Calculated properties

| Compound | Space group | System | measured | Functional | Remark | Result |
|---|---|---|---|---|---|---|
| orthorhombic Ta2NiP | No. 62 | - | - | r2SCAN meta-GGA | - | K 249 GPa; modulus of elasticity in shear 130 GPa; Young's modulus of elasticity 333 GPa |
| monoclinic Li2VO2F | No. 12 | transition: Néel | - | r2SCAN+U fit to orders, mean field | - | Néel temperature in the mean-field approximation from a fit to the energies of magnetic configurations 418 K |
| trigonal SnP2O6Cl2 | No. 147 | - | - | r2SCAN+rVV10 | - | modulus of elasticity in shear 14 GPa; Young's modulus of elasticity 32 GPa |
| orthorhombic LiSr2GaGe2 | No. 69 | - | - | r2SCAN meta-GGA | - | calculated bandgap energy 0.00 eV |
| RbPF6 | R-3 | - | - | r2SCAN meta-GGA | - | electronic part of the relative permittivity at the r²SCAN level 1.93 |
| orthorhombic CsSrI2Cl | No. 62 | - | - | r2SCAN+rVV10 | - | B0 18 GPa |
| trigonal SrZn2N2 | No. 164 | - | - | the Wannier-Mott model (on r2SCAN's masses and permittivity) | by the Wannier-Mott model | calculated exciton binding energy included in the optical gap 0.02 eV |
| monoclinic Y2(PO4)F3 | No. 11 | - | - | r2SCAN meta-GGA | - | formation energy from the elements -3.65 eV/atom |
| cubic Fe2CoPt | No. 225 | - | - | r2SCAN+rVV10 | - | maximum atomic magnetic moment μ_max 3.22 μ_B; spontaneous magnetization 2.01 T; magnitude of the spin polarisation of the Fermi-level density of states 75 %; ferromagnetic stabilization energy relative to the lowest competing magnetic order 108 meV per magnetic atom |
| ZrNb2Ni2B4 | Immm | - | - | r2SCAN meta-GGA | - | B0 249 GPa |
| rhombohedral V2MoB6 | No. 166 | - | - | GGA-PBE | - | formation energy from the elements -0.64 eV/atom |
| Sr2InSbO6 | P21/c | - | Sr2InSbO6 (cubic, Fm-3m): density = 6.34 g/cm³ | r2SCAN meta-GGA | - | mass per unit volume 6.30 g/cc; formation energy with respect to competing phases -45 meV per atom; cohesive energy (E_coh) 4.98 eV/atom |
| hexagonal SrBeSi2N4 | No. 190 | - | - | an optimally tuned hybrid (PBE-based) | - | tuned amount of Fock exchange in the short range 25.8 %; ⟨r²⟩ − ⟨r⟩² of the Wannier function used for tuning 1.55 Å² |
| Cs3Sr2Cl7 | I4/mmm | - | - | HSE06 hybrid DFT | - | calculated minimum direct band gap 6.33 eV |
| FeTcO3 | P-1 | - | - | r2SCAN+U | - | magnetic moment 0.00 μB/atom |
| cubic TiVRe2 | No. 225 | - | - | r2SCAN meta-GGA | - | volume per atom 14.3 Å3/atom |
| rhombohedral Bi8Te9 | No. 166 | - | - | r2SCAN+rVV10 | - | mass per unit volume 7.88 g/cc; formation energy with respect to competing phases 1 meV per atom; cohesive energy (E_coh) 2.76 eV/atom; total density of states (TDOS) at EF 0.01 per eV per atom |
| rhombohedral MgVO2 | No. 166 | - | - | HSE06 hybrid DFT | - | calculated minimum direct band gap 3.53 eV |
| rhombohedral InAl4P5 | No. 160 | - | - | r2SCAN meta-GGA | - | volume per atom 21.5 Å3/atom |
| CdI2-type MnI2 | - | - | - | r2SCAN+U | - | transport spin polarization for the optimal current direction 0.0 %; max. AM spin splitting 0.00 eV; average AM spin splitting 0.000 eV |
| rhombohedral Ni3Bi2S2 | No. 166 | - | - | r2SCAN+rVV10 | - | formation energy from the elements -0.28 eV/atom |
| Lu2YFe3Al3 | R-3m | - | - | r2SCAN meta-GGA | - | maximum atomic magnetic moment μ_max 2.55 μ_B; spontaneous magnetization 0.00 T; magnitude of the spin polarisation of the Fermi-level density of states 0.0 %; ferromagnetic stabilization energy relative to the lowest competing magnetic order -28 meV per magnetic atom |
| PbSe | P63/mmc | - | PbSe (Fm-3m): cohesive energy = 523 kJ/mol (heats of formation); PbSe (cubic, Fm-3m): density = 8.15 g/cm³ | r2SCAN+rVV10 | - | mass per unit volume 8.15 g/cc; cohesive energy (E_coh) 3.54 eV/atom |
| cubic Lu2PdAl | No. 225 | - | - | r2SCAN meta-GGA | - | formation energy from the elements -0.63 eV/atom |